Relaxed structures from a DFT study of interstitial Al in AlN (P63mc)

They can include metastable forms, forms that only their symmetry keeps from distorting, and reference structures, such as a clean host or a free molecule. Many lattices were held, and may come from another functional. Learned potentials proposed many of the starting structures, and made any amorphous part.

A supercell with the defect (81 Al and 80 N atoms, net moment 1 μB), relaxed in r2SCAN:
161
Lattice="-12.4285 0 0 6.2142 -5.3817 9.9579 -1.5536 13.4542 0" pbc="T T T"
Al -6.214 1.79 0.004
Al -10.898 4.438 0.006
Al -1.53 4.438 0.01
Al -12.428 7.151 0.013
Al -10.897 9.877 0.001
Al -0.001 0.4 1.401
N -7.778 -0.885 1.898
N -4.651 -0.884 1.9
N -9.3 1.797 1.92
N -6.214 1.8 1.901
N -3.127 1.798 1.926
N -10.901 4.431 1.912
N -1.53 4.433 1.92
N -7.771 4.485 1.899
N -4.654 4.484 1.901
N -9.336 7.17 1.897
N -6.206 7.184 1.892
N -3.093 7.16 1.895
N -0.005 7.161 1.907
N -10.9 9.889 1.901
N -7.768 9.874 1.898
N -4.639 9.889 1.896
N -1.548 9.877 1.89
N -10.93 -0.785 1.972
N -1.497 -0.787 1.974
Al -7.741 0.907 2.496
Al -4.688 0.908 2.499
Al -9.317 3.595 2.498
Al -6.211 3.594 2.483
Al -3.114 3.596 2.511
Al -10.887 6.247 2.479
Al -1.548 6.247 2.496
Al -7.767 6.282 2.46
Al -4.653 6.277 2.473
Al -9.331 8.973 2.462
Al -6.206 8.98 2.465
Al -3.098 8.952 2.47
Al -0.005 8.95 2.483
Al -10.889 11.684 2.477
Al -7.768 11.668 2.475
Al -4.647 11.684 2.475
Al -0.001 3.528 2.588
Al -1.552 11.589 2.601
Al -10.646 0.945 2.847
N -0.002 1.637 2.781
Al -1.783 0.942 2.852
N -9.329 -1.795 4.366
N -6.215 -1.781 4.374
N -3.102 -1.791 4.364
N -7.754 0.908 4.395
N -4.673 0.907 4.397
N -9.326 3.574 4.401
N -6.205 3.583 4.383
N -3.11 3.581 4.42
N -7.766 6.266 4.352
N -4.65 6.273 4.368
N -1.562 6.275 4.397
N 1.549 6.269 4.373
N -9.326 8.969 4.363
N -6.208 8.97 4.365
N -3.092 8.962 4.363
N -0.015 8.956 4.372
N 0 -1.801 4.462
N -0.003 3.651 4.491
N -1.689 0.857 4.664
N 1.686 0.855 4.659
Al -0.001 1.779 4.894
Al -9.324 7.159 4.919
Al -6.21 7.159 4.917
Al -7.768 9.872 4.926
Al -4.64 9.87 4.921
Al 1.535 9.866 4.925
Al -7.78 -0.891 4.961
Al -4.65 -0.89 4.962
Al -6.213 1.795 4.994
Al -7.763 4.474 4.952
Al -4.664 4.492 4.986
Al -1.562 4.496 5.028
Al 1.56 4.494 5.018
Al -3.109 7.174 4.975
Al 0 7.163 4.976
Al -1.554 9.837 5.012
Al -1.581 -0.942 5.085
Al 1.581 -0.942 5.084
Al -9.241 1.82 5.11
Al -3.188 1.823 5.117
N -6.213 -3.585 6.829
N -3.06 -3.566 6.79
N 3.065 -3.568 6.794
N -7.79 -0.892 6.848
N -4.637 -0.891 6.85
N -7.762 4.446 6.835
N -9.322 7.145 6.801
N -6.212 7.147 6.797
N 0 -3.605 6.898
N -6.211 1.777 6.894
N 0 1.793 6.877
N -4.668 4.486 6.888
N -1.569 4.493 6.922
N 1.57 4.487 6.913
N -3.113 7.177 6.88
N 0.005 7.172 6.881
N -1.551 -0.925 6.955
N 1.552 -0.929 6.953
N -3.145 1.816 6.98
N 3.143 1.805 6.972
Al -6.155 8.958 7.29
Al 3.051 8.956 7.295
Al -6.214 -1.76 7.376
Al -7.765 6.243 7.366
Al -3.114 -1.813 7.484
Al 0 -1.818 7.517
Al 3.115 -1.814 7.485
Al -7.754 0.877 7.51
Al -4.673 0.879 7.514
Al -1.549 0.903 7.463
Al 1.548 0.898 7.46
Al -6.216 3.575 7.47
Al -3.12 3.609 7.517
Al 0.001 3.578 7.461
Al 3.12 3.597 7.503
Al -4.672 6.282 7.461
Al -1.555 6.289 7.481
Al 1.563 6.282 7.469
Al -3.115 8.97 7.473
Al 0.009 8.969 7.473
N -4.516 -4.483 9.112
N 4.52 -4.484 9.118
N -6.215 -1.761 9.246
N -7.765 6.177 9.232
N -1.548 -4.477 9.374
N 1.549 -4.476 9.375
N -3.113 -1.803 9.382
N 0 -1.8 9.402
N 3.114 -1.805 9.383
N -4.666 0.866 9.403
N -1.554 0.901 9.377
N 1.552 0.891 9.373
N 4.668 0.863 9.4
N -6.211 3.559 9.373
N -3.119 3.602 9.407
N 0.005 3.599 9.374
N 3.11 3.574 9.394
N -4.692 6.29 9.374
N -1.554 6.293 9.381
N 1.583 6.295 9.38
Al -6.21 -3.634 9.5
Al -6.295 7.23 9.809
Al 3.19 7.227 9.81
Al -3.121 -3.599 9.945
Al 3.123 -3.6 9.947
Al 0.004 1.797 9.945
Al 1.566 4.495 9.949
Al 4.667 4.465 9.935
Al -3.123 7.186 9.95
Al -1.56 -0.897 9.953
Al 1.561 -0.901 9.955
Al -3.113 1.788 9.953
Al 3.11 1.772 9.951
Al -1.55 4.494 9.954
Al 0.015 7.188 9.952

A supercell with the defect (37 Al and 36 N atoms, net moment 1 μB), relaxed in r2SCAN:
73
Lattice="-7.7678 -2.6908 -4.9789 7.7678 2.6908 -4.9789 4.6607 -8.0725 4.9789" pbc="T T T"
N -1.486 -0.784 -7.98
N 1.511 -0.775 -7.983
Al 0.004 -1.859 -7.386
N 4.639 -4.448 -5.708
N -1.562 -4.476 -5.578
N 1.546 -4.473 -5.552
N 3.131 -1.815 -5.564
N 4.729 0.897 -5.552
N -3.098 -1.814 -5.547
N 0.013 -1.803 -5.532
Al 6.313 1.858 -5.119
Al 1.573 -6.277 -5.001
Al -3.124 -3.6 -4.971
Al -0.01 -3.615 -4.967
Al 3.13 -3.623 -4.987
Al 4.676 -0.895 -4.969
Al -1.569 -0.96 -4.924
Al 1.599 -0.967 -4.924
Al 4.683 -7.641 -3.59
N -1.549 -6.26 -3.09
N 1.54 -6.268 -3.059
N -4.728 -6.236 -3.089
N -3.117 -3.592 -3.066
N -0.014 -3.629 -3.096
N 3.133 -3.628 -3.075
N 6.169 -3.632 -3.07
N -1.527 -0.953 -3.076
N 1.575 -0.971 -3.074
N 4.669 -0.881 -3.069
N 7.744 -0.893 -3.076
N 7.809 -6.268 -3.046
Al -3.134 -7.137 -2.607
Al -0.032 -7.154 -2.47
Al -4.668 -4.469 -2.478
Al -1.563 -4.495 -2.467
Al 1.546 -4.475 -2.495
Al 7.753 -4.466 -2.463
Al -3.061 -1.802 -2.47
Al 0.016 -1.848 -2.526
Al 3.13 -1.819 -2.474
Al 6.194 -1.821 -2.491
Al 9.301 -1.779 -2.463
Al 4.691 0.906 -2.456
Al 4.65 -4.543 -2.409
N 4.67 -6.433 -2.184
Al 2.879 -7.138 -2.142
Al 6.46 -7.129 -2.128
N -1.408 -9.864 -0.856
N 10.729 -4.48 -0.848
N 0.013 -1.897 -0.673
N -0.04 -7.176 -0.578
N -1.563 -4.515 -0.568
N 1.541 -4.494 -0.601
N 7.752 -4.471 -0.575
N 3.084 -1.782 -0.579
Al -3.105 -9.011 -0.499
N 4.639 -4.406 -0.5
N 2.964 -7.216 -0.32
N 6.374 -7.213 -0.306
Al 1.494 -0.838 -0.158
Al 4.662 -6.282 -0.13
Al -0.018 -8.98 -0.019
Al -1.612 -6.324 -0.003
Al -0.014 -3.614 -0.009
Al 3.064 -3.561 0.009
Al 6.211 -3.566 0.014
Al 1.436 -6.239 0.07
Al 7.908 -6.226 0.075
N 4.662 -6.269 1.858
N 1.464 -6.217 1.903
N 7.879 -6.22 1.91
Al 3.047 -7.175 2.286
Al 6.287 -7.182 2.277

A supercell with the defect (37 Al and 36 N atoms, net moment 1 μB), relaxed in HSE06:
73
Lattice="-7.7678 -2.6908 -4.9789 7.7678 2.6908 -4.9789 4.6607 -8.0725 4.9789" pbc="T T T"
N -1.487 -0.785 -7.983
N 1.512 -0.774 -7.988
Al 0.003 -1.857 -7.388
N 4.638 -4.444 -5.713
N -1.561 -4.476 -5.579
N 1.546 -4.474 -5.551
N 3.13 -1.815 -5.564
N 4.727 0.896 -5.553
N -3.099 -1.814 -5.546
N 0.013 -1.802 -5.533
Al 6.309 1.856 -5.12
Al 1.575 -6.277 -5
Al -3.123 -3.601 -4.971
Al -0.01 -3.614 -4.967
Al 3.13 -3.623 -4.987
Al 4.675 -0.896 -4.969
Al -1.569 -0.961 -4.924
Al 1.598 -0.968 -4.924
Al 4.683 -7.632 -3.592
N -1.549 -6.259 -3.091
N 1.54 -6.268 -3.059
N -4.729 -6.236 -3.091
N -3.117 -3.592 -3.066
N -0.013 -3.627 -3.095
N 3.134 -3.628 -3.075
N 6.169 -3.631 -3.069
N -1.527 -0.953 -3.075
N 1.575 -0.972 -3.073
N 4.67 -0.881 -3.07
N 7.744 -0.893 -3.075
N 7.809 -6.268 -3.045
Al -3.134 -7.136 -2.611
Al -0.033 -7.154 -2.47
Al -4.668 -4.47 -2.479
Al -1.563 -4.495 -2.467
Al 1.546 -4.475 -2.496
Al 7.753 -4.466 -2.463
Al -3.061 -1.802 -2.471
Al 0.016 -1.847 -2.524
Al 3.132 -1.82 -2.475
Al 6.195 -1.821 -2.492
Al 9.301 -1.779 -2.462
Al 4.69 0.905 -2.455
Al 4.65 -4.545 -2.409
N 4.67 -6.434 -2.18
Al 2.877 -7.139 -2.141
Al 6.461 -7.13 -2.127
N -1.412 -9.866 -0.854
N 10.732 -4.481 -0.847
N 0.014 -1.893 -0.667
N -0.041 -7.176 -0.578
N -1.562 -4.514 -0.567
N 1.541 -4.494 -0.602
N 7.754 -4.471 -0.574
N 3.087 -1.784 -0.58
Al -3.105 -9.005 -0.5
N 4.64 -4.407 -0.499
N 2.963 -7.217 -0.319
N 6.375 -7.214 -0.306
Al 1.5 -0.84 -0.16
Al 4.662 -6.284 -0.128
Al -0.021 -8.98 -0.018
Al -1.613 -6.324 -0.003
Al -0.014 -3.613 -0.008
Al 3.065 -3.563 0.007
Al 6.213 -3.566 0.012
Al 1.435 -6.239 0.071
Al 7.908 -6.226 0.076
N 4.663 -6.269 1.859
N 1.464 -6.217 1.904
N 7.878 -6.22 1.911
Al 3.047 -7.175 2.287
Al 6.287 -7.182 2.279

A supercell with the defect (37 Al and 36 N atoms, net moment 1 μB), relaxed in PBEsol:
73
Lattice="-7.7678 -2.6908 -4.9789 7.7678 2.6908 -4.9789 4.6607 -8.0725 4.9789" pbc="T T T"
N -1.489 -0.783 -7.996
N 1.514 -0.771 -8.004
Al 0.004 -1.851 -7.402
N 4.638 -4.438 -5.718
N -1.56 -4.475 -5.581
N 3.129 -1.816 -5.564
N 4.723 0.892 -5.554
N 1.547 -4.473 -5.546
N -3.102 -1.815 -5.542
N 0.013 -1.8 -5.541
Al 6.297 1.853 -5.111
Al 1.578 -6.277 -4.996
Al -3.121 -3.603 -4.97
Al -0.01 -3.611 -4.969
Al 3.131 -3.623 -4.985
Al 4.672 -0.898 -4.968
Al -1.568 -0.967 -4.925
Al 1.596 -0.974 -4.923
Al 4.685 -7.607 -3.612
N -1.546 -6.257 -3.092
N 1.54 -6.268 -3.059
N -4.734 -6.234 -3.092
N -3.115 -3.594 -3.066
N -0.015 -3.626 -3.094
N 3.136 -3.629 -3.074
N 6.168 -3.632 -3.068
N -1.524 -0.957 -3.073
N 1.575 -0.978 -3.069
N 4.669 -0.88 -3.069
N 7.744 -0.893 -3.076
N 7.811 -6.267 -3.045
Al -3.135 -7.126 -2.619
Al -0.033 -7.153 -2.468
Al -4.669 -4.467 -2.48
Al -1.563 -4.495 -2.464
Al 1.546 -4.474 -2.498
Al 7.752 -4.466 -2.462
Al -3.061 -1.805 -2.471
Al 0.017 -1.848 -2.515
Al 3.135 -1.822 -2.474
Al 6.195 -1.821 -2.494
Al 9.299 -1.776 -2.458
Al 4.692 0.906 -2.453
Al 4.65 -4.551 -2.412
N 4.671 -6.439 -2.173
Al 2.873 -7.147 -2.136
Al 6.467 -7.14 -2.119
N -1.411 -9.871 -0.858
N 10.729 -4.486 -0.851
N 0.014 -1.885 -0.654
N -0.043 -7.178 -0.576
N -1.562 -4.515 -0.564
N 1.54 -4.493 -0.605
N 7.755 -4.47 -0.573
N 3.091 -1.787 -0.579
Al -3.106 -8.999 -0.543
N 4.641 -4.41 -0.495
N 2.966 -7.216 -0.303
N 6.37 -7.213 -0.287
Al 1.512 -0.845 -0.152
Al 4.662 -6.284 -0.12
Al -0.024 -8.981 -0.013
Al -1.614 -6.324 0
Al -0.014 -3.613 -0.006
Al 3.063 -3.565 0.006
Al 6.215 -3.565 0.01
Al 1.43 -6.235 0.07
Al 7.911 -6.223 0.077
N 4.662 -6.268 1.874
N 1.46 -6.213 1.906
N 7.881 -6.218 1.914
Al 3.04 -7.179 2.275
Al 6.293 -7.187 2.267

A supercell with the defect (37 Al and 36 N atoms, net moment 1 μB), relaxed in RPBE:
73
Lattice="-7.7678 -2.6908 -4.9789 7.7678 2.6908 -4.9789 4.6607 -8.0725 4.9789" pbc="T T T"
N -1.494 -0.787 -7.993
N 1.519 -0.774 -8.001
Al 0.004 -1.849 -7.402
N 4.637 -4.435 -5.718
N -1.561 -4.475 -5.581
N 3.13 -1.816 -5.564
N 4.726 0.893 -5.552
N 1.546 -4.473 -5.547
N -3.102 -1.815 -5.542
N 0.013 -1.799 -5.541
Al 6.304 1.855 -5.109
Al 1.577 -6.277 -4.996
Al -3.122 -3.603 -4.97
Al -0.011 -3.611 -4.97
Al 3.13 -3.623 -4.985
Al 4.673 -0.898 -4.968
Al -1.568 -0.967 -4.925
Al 1.596 -0.974 -4.923
Al 4.687 -7.602 -3.615
N -1.545 -6.257 -3.092
N 1.542 -6.269 -3.061
N -4.734 -6.235 -3.092
N -3.115 -3.594 -3.066
N -0.014 -3.627 -3.095
N 3.136 -3.629 -3.075
N 6.168 -3.633 -3.069
N -1.524 -0.957 -3.072
N 1.574 -0.978 -3.069
N 4.668 -0.881 -3.069
N 7.743 -0.892 -3.076
N 7.81 -6.268 -3.047
Al -3.135 -7.127 -2.62
Al -0.032 -7.153 -2.469
Al -4.668 -4.468 -2.48
Al -1.562 -4.495 -2.464
Al 1.547 -4.474 -2.499
Al 7.751 -4.467 -2.462
Al -3.061 -1.805 -2.47
Al 0.016 -1.849 -2.517
Al 3.134 -1.822 -2.473
Al 6.194 -1.822 -2.494
Al 9.299 -1.776 -2.458
Al 4.691 0.904 -2.453
Al 4.65 -4.552 -2.417
N 4.672 -6.436 -2.175
Al 2.873 -7.149 -2.136
Al 6.469 -7.14 -2.119
N -1.41 -9.869 -0.857
N 10.729 -4.484 -0.85
N 0.014 -1.891 -0.656
N -0.043 -7.178 -0.576
N -1.562 -4.516 -0.563
N 1.541 -4.494 -0.605
N 7.754 -4.47 -0.573
N 3.089 -1.785 -0.578
Al -3.106 -8.995 -0.535
N 4.64 -4.408 -0.496
N 2.966 -7.216 -0.303
N 6.371 -7.213 -0.287
Al 1.506 -0.843 -0.151
Al 4.662 -6.282 -0.12
Al -0.024 -8.982 -0.013
Al -1.614 -6.325 0
Al -0.014 -3.616 -0.006
Al 3.063 -3.564 0.005
Al 6.214 -3.564 0.01
Al 1.43 -6.236 0.07
Al 7.912 -6.223 0.077
N 4.662 -6.268 1.871
N 1.46 -6.213 1.907
N 7.881 -6.218 1.915
Al 3.041 -7.178 2.276
Al 6.291 -7.187 2.267
